{"formula": "Zr2Ni7", "sg": "C2/m", "case": "(001) surface, 17.9 Å film", "xc": "PBEsol", "workfunction [eV]": 4.95}
{"formula": "Sc2HfGe2", "sg": "P4/mbm", "case": "(100) surface, 14.2 Å film", "xc": "HSEsol", "workfunction [eV]": 3.64}
{"formula": "Ta5W4Zn", "case": "(101)-oriented slab, approx. thickness: 13 Å, orientation: {510} (parent cubic basis), substitution: Hf for outermost Ta", "xc": "HSE06", "workfunction [eV]": 3.80}
{"formula": "(100) NiIn3 surface", "sg": "P4_2/mnm", "case": "13.5 Å slab", "xc": "GAM", "workfunction [eV]": 4.05}
{"formula": "Ti6SnSb2", "case": "(10-10) film, about 12 Å thick (on the ordered crystal's own axes), with Hf for the outermost Ti", "xc": "PBEsol", "remark": "doubtful: the cells may be in different spin or electronic states, so their differences needn't come from the stated change", "workfunction [eV]": 3.93}
{"formula": "(001) tantalum diarsenide surface", "sg": "I4/mmm", "case": "8.5 Å slab", "xc": "PBEsol", "workfunction [eV]": 4.88}
{"formula": "Ge3SiC4", "sg": "Cm", "case": "(010) surface, 9.8 Å film", "xc": "HSE06", "workfunction [eV]": 4.92}
{"formula": "(110) CaAuGa surface", "sg": "C2/m", "case": "7.8 Å slab", "xc": "SCAN+rVV10", "workfunction [eV]": 4.46}
{"formula": "Fe6Co5Ni", "case": "(10-10)-oriented slab, approx. thickness: 10 Å, orientation: {211} (parent cubic basis), substitution: Pt for outermost Fe", "xc": "r2SCAN", "workfunction [eV]": 4.91}
{"formula": "(010) TaPd6Cu5 surface", "sg": "Cmmm", "case": "17.6 Å slab", "xc": "HSE06", "workfunction [eV]": 4.45}
{"formula": "Co3Pt4Ni", "sg": "I4/mmm", "case": "(100) surface, 5.7 Å film", "xc": "HSE06", "workfunction [eV]": 4.83}
{"formula": "Rh2ZnB", "sg": "Cmcm", "case": "(110) surface, 8.4 Å film", "xc": "HSE06", "workfunction [eV]": 4.10}
{"formula": "(110) W4Ir5Zn surface", "sg": "P4/mmm", "case": "7.8 Å slab", "xc": "HSEsol", "workfunction [eV]": 5.01}
{"formula": "(001) Sr8Ca surface", "sg": "I4/mmm", "case": "11.8 Å slab", "xc": "HISS", "workfunction [eV]": 2.63}
{"formula": "MoSSe", "case": "Cl substituting for S in a sheet, 1 in 12", "xc": "MVS", "remark": "doubtful", "workfunction [eV]": 4.63}
{"formula": "MgLaYAg", "sg": "P4mm", "case": "(110) surface, 10.6 Å film", "xc": "HSE06", "workfunction [eV]": 3.33}
{"formula": "(001) TiNb5Mo6 surface", "sg": "Immm", "case": "20.3 Å slab", "xc": "HISS", "workfunction [eV]": 4.75}
{"formula": "(001) YScAs surface", "sg": "P4/nmm", "case": "15.5 Å slab", "xc": "HSE06", "workfunction [eV]": 2.43}
{"formula": "(001) Mg2Y6C surface", "sg": "C2/m", "case": "22.7 Å slab", "xc": "PBEsol", "workfunction [eV]": 3.65}
{"formula": "(11-20) Ti4CuGaN2 surface", "sg": "P-6m2", "case": "4.4 Å slab", "xc": "r2SCAN", "workfunction [eV]": 3.51}
{"formula": "(110) Ti3RuPd4 surface", "sg": "P4/mmm", "case": "9.0 Å slab", "xc": "PBEsol", "workfunction [eV]": 4.55}
{"formula": "(100) Pd2Ni surface", "sg": "C2/m", "case": "9.8 Å slab", "xc": "TASK", "workfunction [eV]": 4.23}
{"formula": "CoNi2Zn", "sg": "I4/mmm", "case": "(100) surface, 3.5 Å film", "xc": "PBEsol", "workfunction [eV]": 4.69}
{"formula": "(11-20) Ti2CuAl4 surface", "sg": "R3m", "case": "4.2 Å slab", "xc": "HSE06", "remark": "doubtful: the cells may differ in a second way, such as a distortion that only some of them made, so their differences needn't come from the stated change", "workfunction [eV]": 4.06}